DFT results

- Sc₄Nd₃CaTe₈ [No. 164], (022̄1) surface plane: DFT-r2SCAN surface energy γ 0.76 J/m2
- Al₃SbTe₃ [No. 38], (011) surface plane: r2SCAN+rVV10 (remark: may be polar) surface energy γ 0.51 J/m2
- BaHg5 [P6/mmm], (21-30) surface: DFT-PBEsol surface energy γ 0.46 J/m2
- V₆TiO₁₇ [No. 12], (201̄) surface plane: r2SCAN+D4 surface energy γ 0.20 J/m2
- orthorhombic distrontium silicide [No. 62], (100) surface plane: DFT-r2SCAN surface energy γ 0.63 J/m2
- Ag₃Ti₃C₂ [No. 166], (0001) surface plane: DFT-r2SCAN surface energy γ 0.86 J/m2
- FeCo4Ni2CuB4 [Pm], (101) surface: DFT-r2SCAN surface energy γ 2.68 J/m2
- MoAs₂Te₂ [No. 194], (101̄4) surface plane: r2SCAN+rVV10 (remark: may be polar) surface energy γ 0.79 J/m2
- ScAgO₂ [No. 166], (101̄7) surface plane: DFT-r2SCAN (remark: perhaps lowered by a distortion) surface energy γ 1.03 J/m2
- chalcopyrite ZnGeSb₂ [No. 122], (213) surface plane: r2SCAN+rVV10 (remark: may be polar) surface energy γ 0.77 J/m2
- CoZn3 [P63/mmc], (10-10) surface: DFT-r2SCAN surface energy γ 1.09 J/m2
- Al₂AuPd [No. 225], (331) surface plane: DFT-r2SCAN surface energy γ 1.03 J/m2